{"formula": "bare (001) surface of C54-TiSi2", "case": "O atom (bonded to C, and to Si and Ti of the surface) of intact adsorbed CF3COOH, coverage 0.64 per nm²", "xc": "RPBE ΔSCF on r²SCAN+rVV10 geometries", "remark": "not checked against measurements; the thin slab distorts; the surface is metastable, as it has a lower form", "core-level O 1s binding-energy shift (relative to O bonded to C in gaseous CF3COOH, after adding the adsorbate-free surface's work function) [eV]": -3.39}
{"formula": "amorphous gallium zinc oxide with an atomic Ga:Zn ratio of 5:1", "case": "O atom (bonded to 3 Ga at 1.88 to 1.92 Å), defect-free, quenched sample 2", "xc": "DFT (r2SCAN)", "remark": "such values missed their lab check; a learned potential made the glass", "quadrupole coupling C_Q of ¹⁷O [MHz]": 5.14, "field-gradient asymmetry η": 0.30}
{"formula": "ligand exchange [Mo(OH)4(H2O)2] + Cl⁻ + H⁺ ⇌ [MoCl(OH)3(H2O)2] + H2O in water", "xc": "ωB97M-V/C-PCM//B3LYP-D4 with no outer waters and a literature proton hydration energy", "remark": "not checked against measurements, and ωB97M-V/SMD's mean absolute error on binding constants is 8.1 log units", "log10 of the equilibrium constant at 25 °C": 9.5}
{"formula": "interstitial O in amorphous InGaZnO4 (cooling rate of 3 × 10¹² K/s)", "case": "at a site where it rests at charge 0 as a peroxide ion, with O bonded to Ga at 1.92 Å, In at 2.22 Å, and O bonded to Ga at 1.94 Å, In at 2.14 Å, Fermi level at the conduction band minimum, against ½O2", "xc": "DFT (r2SCAN)", "remark": "a learned potential made the glass; not checked against measurements, and a related check on crystals missed; one site in one model", "formation energy (charge 0) [eV]": 0.71, "formation energy (charge -2) [eV]": -0.26}
{"formula": "(101) face of alpha-cristobalite SiO2 carrying 4.9 hydroxyls per square nanometre as single silanols", "case": "Hf atom (in Cl3H2HfO3Ti; bonded to 3 O, and to 2 O of the surface) of the adsorbed product of the step Hf-O-H* + TiCl4 → Hf-O-TiCl3* + HCl (earlier: HfCl4 binds at O-H and loses Cl as HCl, then H2O replaces the grafted group's Cl with OH, releasing HCl (three times)), coverage 0.61 per nm²", "xc": "HSE06 ΔSCF on r²SCAN+rVV10 geometries", "remark": "its lab check passed, but had no case like this; its calibration, in a metal, may not carry over; the product may have lower forms; less sure for a transition metal in a compound", "core-level Hf 4f7/2 binding energy (from the vacuum level of the adsorbate-free surface, calibrated to one measured line) [eV]": 23.20}
{"formula": "free-standing (101) slab of tetragonal (P42/nmc) HfO2 with 6 cation layers", "case": "indexed on a 3.6 × 3.6 × 5.2 Å cell, bare, doped with 1 Y for Hf and 1 interstitial H per 45 Å² cell, dopants in the middle layers", "xc": "r²SCAN on r²SCAN+rVV10 geometries", "remark": "not checked against measurements; the doped film is only metastable", "solution energy (taking up bixbyite Y2O3 and H2O and giving off monoclinic HfO2) [eV per Y]": 0.352, "magnitude of the change on doping in the vacuum-level step [eV]": 0.16}
{"formula": "gas-phase reaction SiCl3(StBu) → SiCl3 + StBu", "xc": "a collision-limit estimate on CCSD(T)//PBE0-D3(BJ)", "remark": "not checked against measurements", "log10 of an upper bound on the high-pressure rate constant in s⁻¹ (200 °C)": -20.5, "log10 of an upper bound on the high-pressure rate constant in s⁻¹ (300 °C)": -13.5, "log10 of an upper bound on the high-pressure rate constant in s⁻¹ (400 °C)": -8.5}
{"formula": "gas-phase DEA pathway from Si(GeH3)F3 to the fragment anion GeH3⁻ and its neutral counterpart SiF3", "xc": "ωB97M-V//ωB97X-D3(BJ)", "remark": "not checked against measurements", "thermochemical threshold energy at 0 K [eV]": 1.79}
{"formula": "gaseous WOF4(NHMe2)⁻", "case": "doublet, anion of: (dimethylamine)tetrafluorooxotungsten", "xc": "ωB97X-D3(BJ)", "Hirshfeld spin population on the O atom": -0.03, "Hirshfeld spin population on each F atom": 0.05, "Hirshfeld spin population on the dimethylamine ligand": 0}
{"formula": "amorphous Ga-Zn oxide (Ga:Zn = 1:1)", "case": "Zn atom (bonded to 3 O; to 4 O without the defect; 2.84 Å from the defect) at interstitial H (charge -1; as a hydroxyl; nearest metals Ga at 2.5 Å, Ga at 2.5 Å, Zn at 2.5 Å, Zn at 2.6 Å and Zn at 2.8 Å)", "xc": "DFT (r2SCAN)", "remark": "not checked against measurements; a learned potential made the glass; metals trap two of the electrons, and in HSE06 such forms are almost never as stable as charge +1; without the cell's charged background, about 0.2 eV higher per unit of positive charge; with the core hole its sign may differ", "initial-state Zn 1s binding-energy shift (relative to its element's mean in the defect-free film) [eV]": 0.67, "initial-state Zn 1s binding-energy shift (relative to the same atom without the defect) [eV]": 0.37}
{"formula": "the gas-phase reaction TaHF4 → TaF3 + HF", "xc": "ωB97M-V//PBE0-D3(BJ)", "remark": "not checked against measurements; the saddle lies below the separated products", "activation enthalpy at 298 K (one step) [kJ/mol]": 265.1, "Gibbs energy of activation at 298 K and 1 bar (one step) [kJ/mol]": 263, "Gibbs energy of activation at 500 K and 1 bar (one step) [kJ/mol]": 261, "Gibbs energy of activation at 700 K and 1 bar (one step) [kJ/mol]": 260}
{"formula": "substrate-free ultrathin film of anatase-type TiO2 (parent space group I41/amd, (100) orientation, 12 cation layers)", "case": "bare", "xc": "r²SCAN+rVV10", "remark": "not checked against measurements; the k-mesh can miss a band edge", "ionisation energy (face with the higher vacuum level) [eV]": 7.38, "ionisation energy (face with the lower vacuum level) [eV]": 7.35, "electron affinity (face with the higher vacuum level) [eV]": 4.81, "electron affinity (face with the lower vacuum level) [eV]": 4.79, "computed band gap (counting any surface states) [eV]": 2.57}
{"formula": "beta-Si3N4", "sg": "P63/m", "case": "interstitial Pt, net spin 0 μB at charge 0 and 1 μB at charge -1", "xc": "DFT (r2SCAN)", "remark": "one charge is never the lowest (negative U); such barriers missed their lab check, and real ones can be far lower", "classical capture barrier from the configuration-coordinate curves (electron capture at charge 0) [eV]": 0.08, "Marcus capture barrier (electron capture at charge 0) [eV]": 0.08, "classical capture barrier from the configuration-coordinate curves (hole capture at charge -1) [eV]": 1.91, "Marcus capture barrier (hole capture at charge -1) [eV]": 1.32}
{"formula": "gas-phase reaction SiCl3(OSiH3) → SiCl2(OSiH3) + Cl", "xc": "a collision-limit estimate on CCSD(T)//PBE0-D3(BJ)", "remark": "not checked against measurements", "log10 of an upper bound on the high-pressure rate constant in s⁻¹ (200 °C)": -33.8, "log10 of an upper bound on the high-pressure rate constant in s⁻¹ (300 °C)": -24.8, "log10 of an upper bound on the high-pressure rate constant in s⁻¹ (400 °C)": -18.6}
{"formula": "uncovered W(110) substrate", "case": "one impact of a neutral 35 eV Ar atom, incident along the normal, on a line that passes 0.87 Å from W at the top and 0.84 Å from W 2.1 Å below the top, slab at 0 K, depths below the host's highest atom, negative above it", "xc": "r²SCAN molecular dynamics", "remark": "one trajectory, not a mean", "gain in potential energy (at 29 fs) [eV]": 17.98, "gain in potential energy (at 36.6 fs) [eV]": 10.19, "gain in potential energy (at 51.9 fs) [eV]": 7.38, "gain in potential energy (at 65.2 fs) [eV]": 7.50, "gain in potential energy (at 71.8 fs) [eV]": 7.12, "gain in potential energy (at 84.8 fs) [eV]": 8.25}
{"formula": "dissociative ionization of gaseous Rh(C2H4)2 by electron impact to give Rh(C2H4) + C2H4⁺ + 2 e⁻", "xc": "PBE0-D3(BJ)//ωB97X-D3(BJ)", "remark": "not checked against measurements", "thermochemical threshold energy at 0 K [eV]": 11.73}
{"formula": "the transition state of the gas-phase addition WOCl4 + N2H4 → W(NH2NH)(OH)Cl4", "case": "singlet path", "xc": "ωB97X-D3(BJ)", "magnitude of the imaginary frequency [cm-1]": 1656, "total Hirshfeld charge on the first reactant's atoms [e]": -0.42}
{"formula": "the aqueous cleavage of the Si-Si bond of SiH3-SiH3 (a cluster model of silicon) by NH2O⁻", "case": "3 further explicit waters, etchant at 1 mol/L", "xc": "LC-ωPBE-D3(BJ)/SMD//B3LYP-D4", "remark": "this method missed its lab check", "Gibbs energy of the reactant complex relative to the separated reactants (25 °C) [kJ/mol]": 24.1, "Gibbs energy of the product complex relative to the separated reactants (25 °C) [kJ/mol]": -66.4}
{"formula": "gaseous Co(CO)(NO)(SMe2)", "case": "name: carbonyl(dimethyl sulfide)(nitrosyl)cobalt", "xc": "ωB97M-V without VV10//ωB97X-D3(BJ)", "remark": "not checked against measurements; spin-contaminated", "mean static electronic polarizability [Å³]": 16.5}
{"formula": "interstitially incorporated Cu in amorphous La2Hf2O7", "case": "charge -1, mean over cells' lowest sites", "xc": "DFT (r2SCAN)", "remark": "a learned potential made the glass", "Bader charge of Cu [e]": -0.41, "net spin moment [μB]": 0}
{"formula": "aluminum self-interstitial diffusing along the symmetrical Σ3 (112)[1-10] tilt boundary in CsCl-structured RhAl", "xc": "RPBE", "remark": "not checked against measurements", "migration barrier (along [1-10]) [eV]": 0.45}
{"formula": "wurtzite AlN co-doped with Be (16.7% of cation sites) and Si (16.7% of cation sites)", "case": "stress-free, one quasi-random Al32Be8Si8N48 cell", "xc": "DFT (PBEsol)", "remark": "the same calculation in r2SCAN+rVV10 missed its lab check", "electromechanical coupling kt² [%]": 5.5}
{"formula": "orthorhombic Al3Ni", "sg": "Pnma", "case": "exchange of a host Al atom with a neighboring Al vacancy, 2.78 Å jump with fractional vector 0.16, 0.19, 0.45, from the 4c Al site to the 8d Al site", "xc": "RPBE", "remark": "not checked against measurements", "energy barrier [eV]": 0.44, "energy barrier of the reverse jump [eV]": 0.50}
{"formula": "reaction CH3CH* → CH2CH* + H* on Si-terminated ZrSi2(021) (axes c < a < b)", "xc": "rev-vdW-DF2", "C-H distance in the transition state (breaking bond) [Å]": 1.63, "magnitude of the transition state's imaginary frequency (rigid slab) [cm-1]": 668, "net Bader charge on the adsorbate in the transition state [e]": -1.26, "zero-point correction to the forward barrier [eV]": -0.14}
{"formula": "gas-phase dissociation SiF(OMe) → SiF + OCH3", "xc": "CCSD(T)//ωB97X-D3(BJ)", "remark": "not checked against measurements", "bond dissociation energy at 0 K [eV]": 5.02}
{"formula": "monolayer NbOCl2 in the NbOI2 structure", "case": "at +2% strain along the halogen-bridged axis with the other axis held, uniform polarization reversal at fixed lattice", "xc": "r²SCAN+rVV10", "remark": "not checked against measurements", "switching barrier [meV per 8-atom cell]": 18.91}
{"formula": "tetragonal (P42/nmc) ZrO2 with Al on 6.25% of the cation sites, Ge on 3.12% of the cation sites and compensating vacancies on 1.56% of the O sites", "case": "stress-free, one quasi-random Zr29Al2GeO63 cell", "xc": "HSE06 on r²SCAN+rVV10 geometries", "remark": "not checked against measurements", "computed band gap (counting any defect levels) [eV]": 5.51}
{"formula": "amorphous indium zinc oxide with an atomic In:Zn ratio of 1:3", "case": "O atom (bonded to 1 In and 3 Zn; 3.73 Å from the defect) at an O vacancy holding two H (charge 0; as two H on metals; the missing O was bonded to 3 In and 1 Zn; nearest metals In at 2.1 Å, Zn at 2.1 Å, In at 2.2 Å, In at 2.6 Å and Zn at 2.9 Å)", "xc": "DFT (r2SCAN)", "remark": "such values missed their lab check; a learned potential made the glass", "quadrupole coupling C_Q of ¹⁷O [MHz]": -3.25, "field-gradient asymmetry η": 0.62}
{"formula": "monoclinic YAl3N4", "sg": "Cm", "case": "point defect Sn_Y, an ordered alloy", "xc": "DFT (r2SCAN)", "unpaired electrons (charge +1)": 0.0, "unpaired electrons (charge 0)": 1}
{"formula": "gas-phase reaction Si(iPr)(NMe2)3 → Si(NMe2)3 + iPr", "xc": "a collision-limit estimate on ωB97M(2)//PBE0-D3(BJ)", "remark": "not checked against measurements", "log10 of an upper bound on the high-pressure rate constant in s⁻¹ (200 °C)": -18.3, "log10 of an upper bound on the high-pressure rate constant in s⁻¹ (300 °C)": -11.4, "log10 of an upper bound on the high-pressure rate constant in s⁻¹ (400 °C)": -6.6}
{"formula": "gas-phase dissociative ionization e⁻ + SiCpF2 → SiF2⁺ + Cp + 2 e⁻", "xc": "B2GP-PLYP-D3(BJ)//ωB97X-D3(BJ)", "remark": "not checked against measurements", "thermochemical threshold energy at 0 K [eV]": 11.73}
{"formula": "P42/nmc tetragonal ZrO2, Lu on 12.5% of cation sites, compensating O vacancies on 3.12% of O sites", "case": "stress-free, one quasi-random Zr28Lu4O62 cell", "xc": "r²SCAN+rVV10", "remark": "not checked against measurements", "mean optical permittivity": 4.97}